DFT results

the reaction Ir(CH2CHCHCH2)* → Ir(CH2CHCHCH)* + H* on Ir(100); RPBE//rev-vdW-DF2; activation energy from the adsorbed reactant 0.65 eV